According to r2SCAN+rVV10, an unsupported 8-cation-layer ZrO2 (100) slab cleaved from the tetragonal P42/nmc phase (HF adsorbed on both surfaces at 3 per 37 Å² each, indexed to lattice parameters 3.6, 3.6 and 5.2 Å) (remark: not checked against measurements; it may have no barrier to the lower form; only metastable) has a surface energy (mean of both faces, relative to the crystal and free HF at 0 K) of -0.76 J/m2, an excess energy over the bulk monoclinic (P21/c) polymorph and free HF molecules at 0 K of -161.1 meV per cation and an excess energy over the most stable geometry identified for the same slab of 12 meV per cation.